DFT results

AlMgScTe$_{4}$ [I-4, No. 82], uniaxial strain ε = +0.5% along [110]
functional: r²SCANh
theoretical band gap E$_{g}$: 2.2 eV